We ran r2SCAN-D4 (PySCF) on CF3COF leaving F3Si-OCF2CF3 and found that its energy barrier is 1.228 eV and its energy change of the reaction is -0.062 eV.

When the reaction of HF with the H₂Si unit of an H-terminated Si₄O₄ ring is calculated with CCSD(T) at the basis limit, the energy barrier is 0.832 eV and the energy change of the reaction is -0.374 eV.

We ran CCSD(T) at the basis limit on the reaction of HF with F2(H3SiO)Si-OCF3 and found that its energy barrier is 1.104 eV and its energy change of the reaction is -0.422 eV.

We ran OrbMol (a learned potential, on PBE0 structures) on F₃Si-OSiF₃ + CF₂ (exchange) and found that its energy barrier is 1.631 eV and its energy change of the reaction is -0.233 eV.

When the reaction of two HF with H2FSi-OSiH3 is calculated with CCSD(T) at the basis limit, the energy barrier is 0.077 eV and the energy change of the reaction is -0.149 eV.

We ran OrbMol (a learned potential, on PBE0 structures) on the elimination of COF₂ from (H₃C)₃Si-OCF₃ and found that its energy barrier is 1.518 eV and its energy change of the reaction is 0.031 eV.

When the reaction of F₂(H₃C)Si-OCF₃ with one HF molecule is calculated with MP2 (PySCF, basis: jun-cc-pV(Q+d)Z), the energy barrier is 1.047 eV and the energy change of the reaction is -0.424 eV.

We ran MP2 (Psi4) on the elimination of CO from (H₃C)₃Si-OCF and found that its energy barrier is 0.638 eV and its energy change of the reaction is -2.376 eV.

We ran CCSD(T) at the basis limit on the reaction between F₂(HO)Si-OH and two molecules of HF and found that its energy barrier is 0.066 eV and its energy change of the reaction is -0.359 eV.

We ran MP2 (PySCF) on the reaction between F₂(HO)Si-OSiH₃ and two molecules of HF and found that its energy barrier is 0.134 eV and its energy change of the reaction is -0.033 eV.

When the reaction of HF and CH3OH with HF2Si-OH is calculated with OrbMol (a learned potential, on PBE0 structures), the energy barrier is -0.324 eV and the energy change of the reaction is -0.338 eV.

When the process in which HF and CH₃OH jointly react with H₃Si-OCF₃ is calculated with OrbMol (a learned potential, on PBE0 structures), the energy barrier is 0.107 eV and the energy change of the reaction is -0.370 eV.